Calculated properties

Q: What does DFT-r2SCAN give for F3H2NZn2 [Cmcm, no. 63]?
A: The shear elastic modulus is 9 GPa and the E is 24 GPa.